Simulation summary

With revPBE, we obtain for HfZr5N8 (space group R-3m) a mean electron effective mass of 0.27 electron masses.
With GGA-PBEsol, we obtain for Ga substituting for Ge in Co4GeSi3 (space group R3) (1 in 4) a lattice constant a of 6.252 Å, a lattice constant c of 7.726 Å, a mean distance from the doped site to its 13 nearest neighbours of 2.560 Å and a change in volume per atom of 0.059 %.
Calculations on a (11-20) film of barium disilicide (BaSi₂) (about 10 Å thick, with Sr for the outermost Ba) with LDA yield a mean distance to the nearest neighbour of 2.699 Å, a height between the outermost atoms of 8.334 Å and a distance from a replaced site to the nearest atom of the rest of the film of 3.403 Å.
Calculations on the B2 MnPd (110) surface (8.7 Å film) with LDA (VWN) (remark: not the ground state) yield a net magnetic moment of 2.2 μB per atom.
Calculations on AsGa₃P₂ (space group Imm2, orthorhombic) with GLLB-SC yield a theoretical smallest direct gap of 2.322 eV.
Calculations on the Ge₃Si₂Sn (100) surface (space group I4̄m2, tetragonal) (4.1 Å film, hydrogen-capped) with HSEsol yield an ionization potential of 5.2 eV.
With GGA-PBE, we obtain for a neutral O vacancy defect (Vac_O) (site 2 of 3) in O₄Se₂Ti₃ (space group C2, monoclinic) (27-atom cell, from the pure elements) a formation energy of 5.9 eV.
Calculations on a Sb atom occupying an As lattice site (Sb_As) (site 3 of 5) in As₅P₃Zr₄ (space group Pm, monoclinic) (20% Sb) with GGA-PBEsol yield a density of states within about 0.4 eV of the Fermi level of 0.199 states/eV per atom.
With LDA, we obtain for a neutral Al vacancy defect (Vac_Al) (next to 4 Al, 5 Ta and 3 Ti) in Al₂TaTi (space group C2/m, monoclinic) (36-atom cell) a density of states within about 0.4 eV of the Fermi level of 0.648 states/eV per atom.
With GGA-PBEsol, we obtain for Mg substituting for Na (9-fold site) in Na2Mn2AsSb (space group P4mm) (1 in 8) (remark: doubtful) a net spin moment of the cell of 0.057 μB and a largest spin moment on one atom of 3.406 μB.
With GGA-PBEsol, we obtain for GaIn₂N₆Sc₃ (space group Cm, monoclinic) (remark: doubtful: the cell and its end members may not have kept one structure) an energy of mixing from InGa2N3 and InSc2N3 in the Cm structure of 61.93 meV/atom.
Calculations on a (100) film of InGa2P2As (about 8 Å thick (on the ordered crystal's own axes), with Sb for the outermost As) with LDA yield a theoretical smallest direct gap of 1.237 eV.